First-principles data

A N self-interstitial paired with B at the Al position in wurtzite aluminum nitride (0 charge state, S = 1/2, symmetry close to Cs) was studied in DD-PBE0 on HSE06 geometries, where its combined contribution of all aluminum atoms to the net spin magnetisation equals 0.06 electrons, its combined contribution of all boron atoms to the net spin magnetisation equals 0.00 electrons and its combined contribution of all nitrogen atoms to the net spin magnetisation equals 0.95 electrons. Within r2SCAN+rVV10//rev-vdW-DF2, the reaction SiF* → F* + Si* on Si-terminated tetragonal WSi2(112) precovered with 12.1 O per nm² (1.24 nm² cell) (remark: the same calculation in rev-vdW-DF2 missed its lab check on clean surfaces' barriers; the surface itself rearranges; the layer rearranges into a higher form than its reference, and a lower one may exist; an adsorbed state may be short-lived; may include a further rebuilding of the surface) is found to have a transition-state energy relative to the adsorbed reactant of 0.62 eV. the gas-phase dissociation Cu(acac)(NMe3)⁺ → Cu(acac) + NMe3⁺ (acac: acetylacetonato) was studied in ωB97M-V//ωB97X-D3(BJ) (remark: not checked against measurements; the double hybrid and the other functionals disagree), where its D(0 K) equals 2.64 eV. SiH3Cl* → SiH2Cl* + H* over Si-terminated TaSi2(10-12) in the presence of 7.9 CH3O per nm² (slab area 1.53 × 10⁻¹⁴ cm² per cell) was studied in harmonic transition-state theory on rev-vdW-DF2 (remark: this method missed its lab check on clean surfaces' barriers; the surface itself rearranges; an adsorbed state may be short-lived; it may split as it lands; the layer has a lower arrangement that the search missed; the saddle has no imaginary mode on a rigid slab; the search may have missed a lower arrangement of the layer; may include a further rebuilding of the surface; the saddle is mainly another motion than the bond's breaking), where its decadic logarithm of the forward rate coefficient in s⁻¹ at 200 °C equals 9.5, its decadic logarithm of the forward rate coefficient in s⁻¹ at 300 °C equals 10.0 and its decadic logarithm of the forward rate coefficient in s⁻¹ at 400 °C equals 10.4. Within HSE06, interstitial W in zinc-blende GaAs (F-43m) (charge +3, spin 3/2, about Td symmetry, nucleus: W with 4 Ga at 2.69 to 2.70 Å and 6 As at 2.80 to 2.81 Å, part of the defect and with the most spin) is found to have a N↑ − N↓ in the atom's Voronoi cell of 2.142 electrons, a net s-electron spin within the atom's projector augmented-wave sphere of 0.133 electrons, a p-projected spin magnetization within the atom's PAW sphere of 0.005 electrons and an atomic d spin population ρd (PAW sphere) of 1.724 electrons. Within r2SCAN+rVV10//rev-vdW-DF2, the reaction Al(N(CH3)2)2(iPr-amd)* → Al(N(CH3)2)2* + iPr-amd* on Al/Cu-terminated η2-CuAl(001) (axes b < c < a) (iPr-amd: N,N'-diisopropylacetamidinate) (remark: this method puts whole depositions too far uphill) is found to have a reaction energy for separately adsorbed reactants and products of -0.75 eV. Within r2SCAN with a full core hole, an O atom (neighbours In at 2.04 Å (which has 5 O), In at 2.15 Å (6 O), In at 2.31 Å (6 O)) in amorphous In-Ga mixed oxide with a molar In-to-Ga ratio of 2:1 (pristine, quenched model 3, 1 eV broadening, energies calibrated against the measured ZnO peak) (remark: not checked against measurements; a learned potential made the glass) is found to have a σ_peak (O K-edge absorption, 1st of 3 peaks) of 1.07 Mb, an oxygen K-edge photoabsorption cross section at peak 2 of 3 of 0.69 Mb and an absolute height of the 3rd of 3 oxygen K-edge absorption peaks of 0.63 Mb. Within optB86b-vdW on r2SCAN geometries, Be at the Nb position in NbB2 (niobium diboride) (P6/mmm) (remark: not checked against measurements) is found to have a Be impurity formation energy, referenced to bulk Be and bulk Nb of 2.41 eV. Li on Ga's site next to Si on Ga's site in wurtzite GaN (P63mc) (charge 0, Cs symmetry) was studied in r2SCAN, where its average distance between the defect Si atom and 4 neighboring N atoms equals 1.776 angstrom, its average distance between the defect Li atom and 3 neighboring N atoms equals 1.991 angstrom and its net μ_spin equals 1 μB. the surface step TiBr4* + H* → TiBr3* + HBr* on the Si/Ti-terminated (131) surface of C54 TiSi2, indexed with a < b < c was studied in optB88-vdW//rev-vdW-DF2 (remark: this method puts whole depositions too far uphill), where its reaction energy for separately adsorbed reactants and products equals 0.74 eV. Cr at the Zr position in m-zirconium dioxide (charge +1, spin 1/2, about C1 symmetry, nucleus: Zr with 7 O at 2.03 to 2.30 Å, 3.13 Å from the atom with the most spin) was studied in PBEsol on HSE06 geometries (remark: hardly checked against measurements for such a metal; the isotropic part lacks core polarization), where its b(⁹¹Zr) (axial hf coupling, A∥ = a + 2b) equals -2.46 MHz. A C-site vacancy paired with Sc at the Si position in 4H-silicon carbide (4H polytype, charge -1, on the C site with 4 Si at 1.88 to 1.90 Å and the Si site with 4 C at 1.88 to 1.89 Å, atom: Sc with 4 C at 2.15 to 2.90 Å and 1 Si at 2.70 Å, part of the defect) was studied in PBEsol ΔSCF on r2SCAN geometries (remark: such values missed their lab check, which had only other elements; the ground state's spin is unsure), where its Sc 2p BE shift referenced to the scandium-on-silicon defect with charge -1 equals 0.06 eV. An In atom (neighbours O at 2.03, 2.06, 2.10 and 2.13 Å; nearest metal Zn at 2.96 Å; 4.64 Å from the defect) at an O vacancy holding one H (charge 0; as H on metal; the missing O was bonded to 1 Ga and 3 Zn; nearest metals Zn at 1.6 Å, Ga at 1.8 Å, Zn at 2.2 Å, Zn at 2.7 Å and Zn at 3.5 Å) in amorphous indium gallium zinc oxide with an atomic ratio of In:Ga:Zn = 1:3:6 was studied in r2SCAN (remark: not checked against measurements; a learned potential made the glass; this method's Ga and In couplings were 30 to 70% too small in two measured radicals; the isotropic part lacks core polarization; this form is never the stable one in HSE06), where its Fermi contact term for ¹¹⁵In equals 213 MHz, its A_min(¹¹⁵In) (hyperfine principal value of smallest magnitude) equals 210 MHz, its intermediate-magnitude principal value of the ¹¹⁵In hyperfine tensor equals 210 MHz and its largest-magnitude principal value of the ¹¹⁵In hyperfine tensor equals 220 MHz. Within optB88-vdW//rev-vdW-DF2, CH3CH2I* → CH3CHI* + H*, Rh(111), 2.5 Me-amd nm⁻² precoverage (1.57 nm² cell, Me-amd: N,N'-dimethylacetamidinate) (remark: the same calculation in rev-vdW-DF2 missed its lab check on clean surfaces' barriers; the barrier may be too high, as the path starts above the reactants' lowest state; the clean surface's cell may differ in width; the clean surface's value is doubtful) is found to have a TS energy shift, covered minus clean surface, gas-referenced of 1.03 eV. Within HISS, a substitutional Pt impurity in cubic diamond (carbon) (total magnetic moment 2 μB for q = 0 and 3 μB for q = -1, metastable configuration at q = 0) (remark: this method missed its lab check) is found to have an ε(0/-) − Ev of 4.06 eV and an Ec − ε(0/-) of 1.95 eV. Within r2SCAN, a Ga atom (bonded to 5 O; 3.63 Å from the defect) at an O vacancy holding one H (charge -1; as H on metal; the missing O was bonded to 2 Ga and 1 Zn; nearest metals Ga at 1.4 Å, Ga at 1.8 Å, Zn at 2.8 Å, Ga at 3.2 Å and Ga at 3.3 Å) in amorphous Ga-Zn mixed oxide with a molar Ga-to-Zn ratio of 5:1 (remark: such values missed their lab check; a learned potential made the glass; metals trap two of the electrons) is found to have a ⁷¹Ga quadrupolar coupling constant C_Q of 14.0 MHz and an electric field gradient asymmetry parameter of 0.73.